Calculated properties

Crystal  System  Method  Remark  ¹¹⁵In quadrupolar coupling constant C_Q [MHz]
am-InGaZnO4  In atom (bonded to 5 O; 3.48 Å from the defect) at an O vacancy (charge +2; the missing O was bonded to 1 In, 2 Ga and 1 Zn; nearest metals Ga at 2.2 Å, Ga at 2.2 Å, In at 2.3 Å, Zn at 2.7 Å and In at 3.3 Å)  HSE06 on r2SCAN geometries  such values missed their lab check, which had only other elements; a learned potential made the glass  -278